Calculated properties

We ran PET-OMat-S (machine-learned potential) on HgCd₃STe₃ (Pm) (at 3 gigapascals) and found that its V/N is 31.5 Å³ per atom.